Simulation summary

At the PET-OMat-S (machine-learned potential) level, Mg3Sb2 in P-3m1 (remark: without LO-TO splitting) shows a highest optical phonon frequency at Γ of 238 1/cm.

According to r²SCAN+D4, high quartz (SiO2) (-2% biaxial strain in the (11-20) plane) has an energy relative to the unstrained structure of 7.910 meV atom⁻¹ and a ⟨σ∥⟩ (tension positive) of -4.319 GPa.